{"formula": "LaNi2S4", "sg": "I41/a, no. 88", "case": "AFM, alternating (001) planes", "xc": "HSE06", "largest spin moment on one atom [μB]": 1.087}
{"formula": "BeMgGe2As4", "sg": "I-42m, no. 121", "xc": "PET-MAD-S 1.6 (machine-learned potential)", "bulk modulus [GPa]": 63}
{"formula": "BaPbAl4Se4Te4", "sg": "C222, no. 21", "case": "same cell size and shape as BaCaAl4Se4Te4", "xc": "GW (G0W0@HSE06)", "computed smallest direct gap [eV]": 3.007, "median energy of the optical transitions [eV]": 5.670}
{"formula": "AuPS2", "sg": "Pm, no. 6", "xc": "r2SCAN+rVV10", "electron effective mass [electron masses]": 0.35}
{"formula": "LiCa2RuO6", "sg": "I4/m, no. 87", "case": "[110] axis strained uniaxially by +0.8%", "xc": "r2SCAN", "magnetic moment [μB per atom]": 0.10}
{"formula": "ZrTi2Se6", "sg": "C2/m", "xc": "r2SCAN+D3(BJ)", "volume [Å³ per atom]": 23.8}
{"formula": "C18H8N4O2", "sg": "C2/m, no. 12", "case": "[100] axis strained uniaxially by +1%", "xc": "HSE06+D3(BJ)", "computed smallest direct gap [eV]": 2.826}
{"formula": "Cr2GaC MAX phase", "case": "biaxial ε_∥ = -3%, (0001) plane", "xc": "r2SCAN", "reflectance at 589 nm [%]": 43.24, "refractive index at 589 nm": 4.115, "extinction coefficient at 589 nm": 1.684, "refractive index at 193 nm": 2.196, "extinction coefficient at 193 nm": 3.241}
{"formula": "BaSrAg2Te2F2", "sg": "P4mm", "xc": "PET-MAD-S 1.6 (machine-learned potential)", "volume [Å³ per atom]": 23.9}
{"formula": "HfGeO4", "sg": "Cmmm, no. 65", "xc": "LDA", "electron effective mass [electron masses]": 0.34}
{"formula": "MgGeO3", "sg": "R32, no. 155", "xc": "r2SCAN", "remark": "doubtful", "hole mass (harmonic mean over directions) [m_e]": 2.596}
{"formula": "Fe6ZnSi", "sg": "P-6m2, no. 187", "xc": "PBEsol", "magnetic moment [μB per atom]": 1.51}
{"formula": "AlBiO3", "sg": "C2/m", "xc": "AM05", "electron effective mass [electron masses]": 0.75}
{"formula": "Ni3Co2", "sg": "C2/c", "xc": "PBEsol", "lowest optical phonon at the zone centre (negative if imaginary) [cm⁻¹]": 150.3}
{"formula": "Al7P2As2Sb3", "sg": "R3m, no. 160", "xc": "r2SCAN", "formation energy [eV per atom]": -0.43}
{"formula": "NiZn2Ga", "sg": "P63/mmc, no. 194", "xc": "PET-OMat-S (machine-learned potential)", "volume [Å³ per atom]": 14.3}